DFT-LDA run on YTaN2 [R-3m] finished: electronic DOS in a window of about ±0.4 eV centered on the Fermi energy = 0.334 states/eV per atom
r2SCAN+D4 run on InGaS2 [P63mc] finished: cell volume per atom = 24 Å3/atom
EAM (force field) run on CoNiCu2 [C2/m] finished: bulk modulus B = 135 GPa
r2SCAN+D3(BJ) run on Rb2ReCl6 [Fm-3m], (111) face, d_slab = 23.0 Å (remark: not the ground state) finished: maximum local spin moment = 2.056 Bohr magnetons
r²SCAN run on CaAg2GeF8 [Cmmm] finished: cell volume per atom = 16 Å3/atom
r2SCAN+rVV10 run on In4AlPAs4 [Cm] finished: calculated largest energy gap near the Fermi level = 0.607 eV, calculated energy gap between occupied and unoccupied states = 0.607 eV
DFT-LDA run on TaPd6Cu5, thin (010)-oriented layer, ~12 Å slab cut parallel to {110} of the tetragonal parent structure, with Ni occupying the outermost Cu sites finished: electronic DOS in a window of about ±0.2 eV centered on the Fermi energy = 0.773 states/eV per atom, spin polarisation in the vicinity of the Fermi level = -29.86 %, maximum local spin moment = 0.411 Bohr magnetons
HSE run on Pt2Co5Al7 [P2/m] finished: electronic DOS in a window of about ±0.4 eV centered on the Fermi energy = 0.248 states/eV per atom, spin polarisation in the vicinity of the Fermi level = 2.77 %, maximum local spin moment = 1.265 Bohr magnetons
GGA-PBEsol run on ordered Mg0.2Zn0.8Sc [P4/mmm], Ta substituting for Sc (site 3 of 3), 1-in-20 replacement finished: electronic DOS in a window of about ±0.4 eV centered on the Fermi energy = 0.891 states/eV per atom
AM05 run on FePt2Ni [I-4m2], (100) face, d_slab = 5.6 Å finished: magnetization M = 1.1 μ_B/atom
PET-MAD-S 1.6+D3(BJ) (machine-learned potential) run on W4MoS10 [R3m], P substituting for S (site 5 of 10), 1 in 30 finished: energy of substitution = 1.5 eV
GGA-PBEsol run on V2GaC MAX phase, (11-20) face, d_slab = 7.3 Å finished: electronic DOS in a window of about ±0.2 eV centered on the Fermi energy = 0.719 states/eV per atom
rVV10 run on ordered HfS0.5Te1.5 [C2/m], neutral S vacancy, 36-atom simulation cell finished: electronic DOS in a window of about ±0.4 eV centered on the Fermi energy = 0.334 states/eV per atom
HSE run on stannite CZTSe, Sc substituting for Sn, 1-in-4 replacement finished: calculated largest energy gap near the Fermi level = 0.800 eV, calculated energy gap between occupied and unoccupied states = 0.000 eV [measured: undoped Cu2ZnSnSe4 (I-4): band gap = 1.0 eV (direct)]
GGA-PBEsol run on Ti4AgIn3 [I4/mmm], neutral Ag vacancy, 32-site supercell, all Δμ = 0 relative to the elemental phases finished: E_form = 1.9 eV
r²SCAN run on CoPt2Ni2 [I4mm], neutral Co-on-Ni antisite (next to 4 Co, 4 Ni and 4 Pt), 25-site supercell, all Δμ = 0 relative to the elemental phases finished: E_form = -0.2 eV
r2SCAN+D3(BJ) run on Pt2SSe2Te [Pm], neutral Se interstitial, 24-atom cell finished: electronic DOS in a window of about ±0.4 eV centered on the Fermi energy = 0.242 states/eV per atom
GGA-PBEsol run on RuNi2Pt3 [Amm2] finished: cell volume per atom = 13 Å3/atom
r²SCAN run on IrSbTe [P213], (001) face, d_slab = 12.8 Å finished: CBM depth below vacuum = 4.5 eV
HSEsol run on Mg2CdZn2S5 [I-4m2], (100) face, d_slab = 3.9 Å finished: calculated Eg = 3.6 eV
r²SCAN run on Mg3TaIr4 [P4/mmm], neutral Ta vacancy, 32-atom simulation cell finished: mean radial shift ⟨Δr⟩ of the defect's first neighbours (negative if inward) = -0.003 Å, greatest distance moved by any host atom = 0.070 Å
r²SCAN run on Y8Ge5Te [I-4], Ni substituting for Ge (site 1 of 2), 1 in 10 finished: energy of substitution = 1.9 eV
BLYP run on Y3LuSi4 [Cm] (remark: doubtful: it includes the strain energy of another functional's geometry) finished: formation energy from the elements = -0.7 eV/atom
HSE03 run on MgCd2SSe2 [Cmc21], (100) face, d_slab = 6.3 Å finished: VBM depth below vacuum = 6.6 eV